LDA on r2SCAN+rVV10 geometries run on a free-standing (100) film of 6 cation layers cut from antipolar orthorhombic (Pbca) Hf0.5Zr0.5O2, indexed on a 10.0 × 5.2 × 5.1 Å cell, Hf and Zr in alternate planes, at +3% biaxial strain, bare (remark: not checked against measurements) finished: surface energy (mean of both faces, relative to the equally strained crystal) = 1.84 J m-2, energy above the unstrained bulk P21/c phase = 682.0 meV per cation, E_rel of the parent bulk at equal strain (ref. unstrained bulk m-phase, P21/c) = 144.0 meV per cation, magnitude of the vacuum potential step across the slab = 0.00 eV
ωB97X-D3(BJ) run on gaseous C2F5Br⁻, doublet, anion of: bromopentafluoroethane finished: r_min(C–F bond) = 1.338 angstrom, maximum bond length d_max(C–F) = 1.370 angstrom, C–C distance = 1.516 angstrom, d(C-Br) = 2.693 angstrom
DFT-r2SCAN run on (110) twin grain boundary in MnP-type NiSi decorated with interstitial F atoms, solute coverage 1.47 atoms/nm² (remark: not checked against measurements) finished: segregation energy relative to the equivalent site in bulk NiSi (negative if bound), most stable site = -0.85 eV
scalar-relativistic ωB97M-V run on an isolated pair of neutral Zn and Hf atoms, lowest electronic state found, head-on collision, by centre-of-mass energy (remark: not checked against measurements; lacks spin-orbit coupling, which matters here) finished: distance of closest approach r_0 at E = 1 eV = 2.196 angstrom, distance of closest approach r_0 at E = 3 eV = 1.973 angstrom, distance of closest approach r_0 at E = 10 eV = 1.671 angstrom, distance of closest approach r_0 at E = 30 eV = 1.381 angstrom, distance of closest approach r_0 at E = 100 eV = 1.099 angstrom
ωB97X-D3(BJ) run on gaseous NbOCl2⁺, singlet, cation of: dichlorooxoniobium finished: R_Nb–O = 1.645 angstrom, Nb(center)–Cl(ligand) distance = 2.207 angstrom, angle subtended at Nb by two Cl atoms = 110 °, Cl–Nb–O interatomic angle = 107 °
HISS run on monoclinic HfO2 in P2_1/c, No. 14, N–H complex (N_{i}–H_{i}), spin-polarized, total moment 1 μB at charge state +1 and 0 μB at charge state 0, not the lowest-energy structure but a metastable one at charge state +1 (remark: one charge is never the lowest (negative U); such barriers missed their lab check, and real ones can be far lower) finished: Marcus barrier for conduction-band electron capture by the +1 charge state = 1.13 eV
r2SCAN on HSE06 geometries run on C in Fd-3m, No. 227, Cu on a lattice site (Cu_{C}), charge 0, spin 3/2, about Td symmetry, nucleus: C with 4 C at 1.50 to 1.55 Å, 2.56 Å from the atom with the most spin, mean of 12 alike finished: N↑ − N↓ in the atom's Voronoi cell = 0.009 electrons
DFT-r2SCAN run on InGaZnO4 in the amorphous state, O atom (neighbours Zn at 1.95 Å (which has 5 O), Zn at 2.00 Å (4 O), In at 2.05 Å (6 O); 3.69 Å from the defect) at an O vacancy holding one H (charge -1; as H on metal; the missing O was bonded to 1 In and 2 Zn; nearest metals Zn at 1.9 Å, In at 2.2 Å, Zn at 2.4 Å, Ga at 3.0 Å and Zn at 3.5 Å) (remark: such values missed their lab check; a learned potential made the glass; metals trap two of the electrons, and in HSE06 such forms are almost never as stable as charge +1) finished: ¹⁷O quadrupolar coupling constant C_Q = 4.47 MHz, asymmetry η_Q of the quadrupole coupling tensor = 0.46
transition-state theory on rev-vdW-DF2//r2SCAN+rVV10 run on bare tungsten(110), tetraisopropoxohafnium adsorbed, 1.48 nm² supercell, gas pressure 10 Pa (remark: this method missed its lab check on desorption) finished: common logarithm of the fraction of sites occupied by the intact molecule at equilibrium at 250 °C, disregarding reactions = 0.0
rev-vdW-DF2 run on RhH(PF3)3 adsorbed on Rh(111) precovered with 5.1 P per nm², 1.57 nm² cell (remark: this method missed its lab check on clean surfaces) finished: formation energy referenced to solid Rh and gas-phase HF, PH3 and H2 = -6.82 eV, change in adsorption energy relative to the clean surface (positive = weaker binding) = 1.13 eV
rev-vdW-DF2 run on CH2N(CH)CHC adsorbed on Ni-terminated δ-Ni2Si(100) (axes b < a < c) finished: closest C(ads)–Si(surf) contact = 1.83 angstrom, closest C(ads)–Ni(surf) contact = 1.89 angstrom, intramolecular C–C bond length of the adsorbed species = 1.40 angstrom, maximum C-H bond length within the adsorbate = 1.11 angstrom, maximum C-N bond length within the adsorbate = 1.46 angstrom
DFT-HSE06 run on wurtzite BeO alloyed with Mg at 16.7% of the cation sites, zero pressure, one Be40Mg8O48 SQS, single-domain state (remark: not checked against measurements) finished: e33 = 0.94 C m⁻², e31 = -0.39 C m⁻², e15 = -0.14 C m⁻², e31,f piezoelectric coefficient of a substrate-clamped film = -0.68 C m⁻²
DFT-r2SCAN run on NbAs in I41md, free-standing 0.59 nm thick (001) film, 4 atomic layers, unlike faces with the top one Nb-terminated, 300 K, current along the more conductive in-plane <100> axis, by projection on atomic spheres (remark: magnetic here, unlike the bulk, perhaps spuriously) finished: G_layer/G_total (ballistic, layer 1 from the top, Nb) = 53.8 %, G_layer/G_total (ballistic, layer 2 from the top, As) = 5.7 %, G_layer/G_total (ballistic, layer 3 from the top, Nb) = 24.8 %, G_layer/G_total (ballistic, layer 4 from the top, As) = 15.7 %
r2SCAN+rVV10 run on a 5-atom In cluster on hydroxylated α-Al2O3(0001), with 15.3 bridging OH per nm², lowest heaped or upright form finished: shortest In-In internuclear distance in the cluster = 2.86 angstrom, nearest-neighbour distance to surface O = 2.40 angstrom, Bader net charge on the supported cluster (positive = electron-deficient) = 0.15 e, net spin magnetisation of the cluster by Hirshfeld partitioning = 0.7 μB, cluster adhesion energy referenced to the unrelaxed gas-phase cluster in its supported shape (positive means bound) = 1.86 eV
DFT-r2SCAN run on diamond cubic Si in Fd-3m, Au on Si's site next to interstitial F, net spin 0 μB at charge +2 and 1 μB at charge +1 (remark: it has rearranged away from the named sites; one charge would lose its carrier to a band; this method missed its lab check) finished: (1+/2+) charge transition level above the VBM = -0.05 eV, (1+/2+) charge transition level below the CBM = 0.82 eV
r2SCAN with a full core hole run on amorphous In-Ga-Zn oxide (In:Ga:Zn = 1:1:2), O atom (neighbours Ga at 1.81 Å (which has 4 O), In at 2.04 Å (5 O), In at 2.17 Å (6 O)), defect-free, quenched sample 4, rearranged to a lower form, 1 eV broadening, energy scale calibrated to ZnO's measured peak (remark: not checked against measurements; a learned potential made the glass) finished: maximum cross-section σ_max of the 1st of 3 O K-edge absorption peaks = 0.92 Mb, σ_peak (O K-edge, 2nd of 3 peaks) = 0.80 Mb, σ_peak (O K-edge XAS, peak 3 of 3) = 0.81 Mb
ωB97M-V//ωB97X-D3(BJ) run on gas-phase ion-pair formation e⁻ + Mo(OMe)4 → Mo(OMe)3⁺ + OCH3⁻ + e⁻ (remark: not checked against measurements; a ground state's spin is unsure) finished: thermodynamic threshold energy at 0 K = 8.10 eV
RPBE//rev-vdW-DF2 run on dissociation of adsorbed cyclo[C(CH2CH3)CH2CH2CH2CH2CH] into cyclo[C(CH2CH3)CH2CH2CH2CHCH]* and H* on Ru(0001) finished: transition-state energy relative to the gas-phase reactant = 0.66 eV
r2SCAN+rVV10 run on isolated slab with 6 metal-atom layers built from bulk ferroelectric Pca21 ZrO2 in the (001) orientation, polar c axis, 1×2 supercell, 2 OH⁻ adsorbed on the positive surface and as many H⁺ on the negative surface per 53 Å² cell (remark: not checked against measurements) finished: average bond length d_avg in cation layer 1 counted from the face on the positive side of the polarization = 2.088 angstrom, average bond length d_avg in cation layer 2 counted from the face on the positive side of the polarization = 2.151 angstrom, average bond length d_avg in cation layer 3 counted from the face on the positive side of the polarization = 2.148 angstrom, average bond length d_avg in cation layer 4 counted from the face on the positive side of the polarization = 2.147 angstrom, average bond length d_avg in cation layer 5 counted from the face on the positive side of the polarization = 2.161 angstrom, average bond length d_avg in cation layer 6 counted from the face on the positive side of the polarization = 2.091 angstrom
DFT-r2SCAN run on Mo in Im-3m, No. 229, Pt_Mo at the unstable stacking fault along the 1/2[1-11] slip path on (110) finished: net atomic charge of Pt from Bader analysis, site nearest the fault plane = -1.32 e, nearest-neighbour distance of Pt at the site closest to the fault plane = 2.704 angstrom, Q_Bader(Pt), far from the fault = -1.36 e, distance between Pt and its closest neighboring atom, far from the fault = 2.783 angstrom, relaxation volume Ω_rel in the bulk-like region distant from the fault = -0.3 Å³
r2SCAN+rVV10 run on Y,Si-codoped m-ZrO2 (P21/c), 6.25% Y and 3.12% Si per cation site, compensating V_O on 1.56% of O sites, zero pressure, one Zr29Y2SiO63 SQS finished: effective coordination number of O = 3.2, average first-shell bond length of O = 2.109 angstrom
DFT-r2SCAN run on S at the coincidence interface of Cu(111) with bcc Ta(110), one solute atom per 0.78 nm², matched at 14:10 surface cells, rotated by 10.2°, Ta strained by 3.1% and -2.7% (remark: not checked against measurements; an idealized interface, with no sites tried inside the Ta; the conductor would break within itself first) finished: free-surface segregation energy of a solute from a substitutional site in bulk Cu to the Cu fracture surface (negative if bound) = -2.21 eV
DFT-r2SCAN run on amorphous InGaZnO_x (In/Ga/Zn molar ratio 3/1/1), O atom (bonded to 4 In; 3.47 Å from the defect) at an O vacancy (charge +2; the missing O was bonded to 2 In and 2 Zn; nearest metals In at 2.0 Å, Zn at 2.3 Å, Zn at 2.3 Å, In at 3.0 Å and Zn at 3.4 Å) (remark: not checked against measurements; a learned potential made the glass; includes a lasting rearrangement of the glass; without the cell's charged background, about 0.2 eV higher per unit of positive charge; with the core hole its sign may differ) finished: initial-state O 1s core-level shift (CLS) from the mean O binding energy in the defect-free film = 0.53 eV, defect-induced initial-state shift in the O 1s binding energy of the same atom = 0.03 eV
HISS + transition-state theory with a kT/h prefactor run on host O atom near the interface of a-HfO2 on a-InGaZnO4, 0.0 Å into the amorphous HfO2 from interface 1, total charge +1, reaction: O-H → H on another O, sought towards the channel's middle (remark: one path at one site in one model; may include a change elsewhere in the stack; not checked against measurements) finished: decadic logarithm of the forward rate constant in 1/s, corrected for zero-point energy, at 125 °C = 8.8, decadic logarithm of the forward rate constant in 1/s, corrected for zero-point energy, at 400 °C = 10.7, common logarithm of the zero-point-corrected back-reaction rate in s⁻¹ at 125 °C = 10.1, common logarithm of the zero-point-corrected back-reaction rate in s⁻¹ at 400 °C = 11.5
CCSD(T)//ωB97X-D3(BJ) run on gas-phase dissociative ionization e⁻ + Cu(NMe2) → Cu⁺ + NMe2 + 2 e⁻ (remark: not checked against measurements) finished: thermodynamic threshold energy at 0 K = 9.84 eV
DFT-r2SCAN run on PtPb in P6_3/mmc, No. 194 (remark: not checked against measurements) finished: aa component of the squared intraband plasma frequency, (ħω_p,aa)² = 55.4 eV², c-axis Drude plasma energy squared = 28.6 eV²
r2SCAN + Boltzmann transport run on NbS in P-6m2 (remark: this method missed its lab check) finished: electrical resistivity due to phonon scattering at 373 K, current along a = 30.4 μΩ cm, ρ_ph along the c axis at 373 K = 16.9 μΩ cm, orientationally averaged phonon-limited resistivity at 373 K = 24.0 μΩ cm
ωB97M-V/SMD//B3LYP-D4 run on third transition state in the aqueous cleavage of the Si-Ge bond of Si(GeH3)(OH)2-GeH3 (a cluster model of SiGe) by water (helped by ethylenediamine), 3 further explicit waters, etchant at 1 mol/L, associative path; at this point: H transfer finished: IAO charge on the central Si atom = 1.54 e, leaving Ge atom charge (IAO) = -0.09 e
RPA@PBEsol//r2SCAN+rVV10 run on NH3/O-terminated TiN(111), O filling the next N layer, one in three O bearing H, molecularly adsorbed at 1.08 per nm² (remark: not checked against measurements; an idealized termination) finished: adsorption energy, defined as E(adsorbate/surface) − E(surface) − E(free adsorbate) = -0.58 eV
DFT-r2SCAN run on amorphous InGaZnO_x (In/Ga/Zn molar ratio 2/2/1), O atom (of a hydroxyl; neighbours Zn at 2.08 Å (which has 4 O), Zn at 2.08 Å (5 O), In at 2.18 Å (5 O); H at 0.988 Å; 0.99 Å from the defect) at interstitial H (charge +1; as a hydroxyl; nearest metals Zn at 2.5 Å, Zn at 2.6 Å, Ga at 2.7 Å, In at 2.7 Å and In at 2.9 Å) (remark: such values missed their lab check; a learned potential made the glass) finished: ¹⁷O quadrupolar coupling constant C_Q = -5.05 MHz, asymmetry η_Q of the quadrupole coupling tensor = 0.77
ωB97X-D3(BJ) run on the gas-phase protolysis NbF5 + N2H4 → Nb(NH2NH)F4 + HF finished: length of the newly formed Nb–N bond in the first product = 1.96 angstrom, Mayer bond order of the first product's new niobium–nitrogen bond = 1.35, q_Hirshfeld(Nb) in product 1 = 1.02 e, newly formed H–F bond distance in product 2 = 0.93 angstrom, Mayer bond order of the new H-F bond in the second product = 0.97
DD-RSH-CAM run on AlN, Au dopant on an Al site (Au_{Al}) finished: nearest-neighbour Au–N distance, charge state +2 = 2.03 angstrom, gold displacement from the lattice site in the +2 charge state = 0.08 angstrom, nearest-neighbour Au–N distance, charge state +1 = 2.13 angstrom, gold displacement from the lattice site in the +1 charge state = 0.01 angstrom, nearest-neighbour Au–N distance, charge state 0 = 2.12 angstrom, gold displacement from the lattice site in the 0 charge state = 0.11 angstrom